DFT results

BeZn3Te4 (P-4m2, no. 115), +2.4% biaxial strain parallel to (100), zero out-of-plane strain | DFT (r2SCAN) | static dielectric constant 11
Mg2HgZnS4 (R3m) | DFT-PBEsol (remark: doubtful) | static dielectric constant 10